{"formula": "Y2Zn5Al3", "sg": "Ibam", "xc": "r²SCAN", "remark": "42% if the elements aren't told apart", "relative area of the most exposed facet family in the Wulff construction [%]": 30}